Simulation summary

r²SCAN gives a (100) slab of Cr4AlCuS8 [F-43m] (remark: may be polar) a surface energy of 0.73 J/m^2.
r²SCAN gives a (010) slab of Na3SbO4 [P2/c] a surface energy of 0.71 J/m^2.
r²SCAN predicts that a (10-10) slab of InTi2N MAX phase has a surface energy of 1.49 J/m^2.
r²SCAN predicts that a (10-11) slab of RhCoCa3O6 [R-3c] has a surface energy of 1.19 J/m^2.